1. CsLi2(OH)3 (P21/m, No. 11): G0W0 from r2SCAN calculated difference between the direct and fundamental G0W0 band gaps without excitonic effects 0.00 eV
2. Mn3Ni5 (Cmmm, No. 65): r2SCAN magnetization M 0.74 μB/atom